DFT results

crystal	space group	method	formation energy per atom [eV/atom]	measured
Rb2AgAsSe4	Fddd	DFT-PBE	-0.59	-
rock-salt ThS	-	DFT (r2SCAN)	-2.04	formation enthalpy = -100 kcal/mol (298 K)
lithium iron oxide (LiFeO<sub>2</sub>)	Pmmn, orthorhombic	DFT (r2SCAN)	-1.89	LiFeO2 (cubic, Fm-3m): formation enthalpy = -769 kJ/mol (298 K)
YRh(BO<sub>3</sub>)<sub>2</sub>	R-3, rhombohedral	r2SCAN+rVV10	-2.58	-
CeNCl	P4/nmm, tetragonal	DFT (r2SCAN)	-2.15	-
rubidium potassium magnesium hydride (RbKMg<sub>2</sub>H<sub>6</sub>)	P4/mmm, tetragonal	hybrid DFT (HSE06)	-0.28	-
PbPdF6	R-3	DFT-PBE	-1.75	-
manganese cobalt iridium silicide (MnCoIrSi)	F-43m, cubic	DFT (r2SCAN)	-0.57	-
β-ZrNCl	-	r2SCAN+D3	-2.17	-
Ra<sub>2</sub>TiPoO<sub>6</sub>	Imm2, orthorhombic	r2SCANh	-2.59	-
cesium lutetium oxide (CsLuO<sub>2</sub>)	R-3m, rhombohedral	hybrid DFT (HSE06)	-2.65	-
BaCu3O4	P4/mmm	DFT (r2SCAN)	-1.29	-
potassium platinum bromide (K<sub>2</sub>Pt<sub>5</sub>Br<sub>12</sub>)	P-1, triclinic	r2SCAN+rVV10	-0.58	-
rubidium manganese chloride (RbMnCl<sub>4</sub>)	Amm2, orthorhombic	r2SCAN+U+rVV10	-1.58	-
Si<sub>7</sub>P<sub>3</sub>H<sub>13</sub>	P1, triclinic	DFT (r2SCAN)	-0.02	-
lanthanum iodide (La<sub>2</sub>I<sub>5</sub>)	P2<sub>1</sub>/m, monoclinic	r2SCAN+rVV10	-1.73	-
magnesium iron chromium oxide (MgFe<sub>2</sub>CrO<sub>6</sub>)	Ima2, orthorhombic	DFT (r2SCAN)	-2.04	-
LiGaSe2	I-42d	DFT (r2SCAN)	-1.06	-
Eu-Ir-Pt-Sn compound Eu<sub>2</sub>IrPtSn<sub>4</sub>	Amm2, orthorhombic	DFT (r2SCAN)	-0.73	-
CsAgPdTe2	P2/m	DFT (r2SCAN)	-0.61	-
rubidium titanium chloride (RbTiCl<sub>3</sub>)	C2/m, monoclinic	r2SCAN+U+rVV10	-2.06	RbTiCl3 (phase not stated): formation enthalpy = -246.6 kcal/mol
TeI<sub>2</sub>Br<sub>2</sub>	P-1, triclinic	r2SCAN+rVV10	-0.26	-
Cr2F7	C2/c	r2SCAN+U	-2.78	-
CsAgSiCl<sub>6</sub>	P2<sub>1</sub>, monoclinic	DFT (r2SCAN)	-1.44	-